Computed values

r2SCAN molecular dynamics predicts that one impact of a neutral 25 eV Kr atom on clean (-111) surface of monoclinic HfO2 (normal incidence, aimed 0.1 Å from the highest Hf atom, on a line passing 1.69 Å from O at the top and 0.10 Å from Hf 0.9 Å below the top, slab at 0 K) (remark: one trajectory, not a mean) has a largest depth attained by Kr along the inward normal from the uppermost host atom (negative above it) of -0.68 Å, a projectile–Hf distance of closest approach of 1.71 Å and a projectile–O distance of closest approach of 2.15 Å.